wurtzite Al0.75Sc0.25N with Si on 8.33% of the cation sites and C on 8.33% of the anion sites (stress-free, one quasi-random Al32Sc12Si4C4N44 cell) was studied in r²SCAN+rVV10, where its effective CN of N equals 3.7.
layered hexagonal (held flat) AlN with Mg on 25% of the cation sites and Zr on 25% of the cation sites, with the dopants filling adjacent basal planes in turn (unstrained Al24Mg12Zr12N48 supercell) was studied in r²SCAN+rVV10, where its effective CN of N equals 4.5 and its average bond distance of N to its bonded neighbors equals 2.045 Å.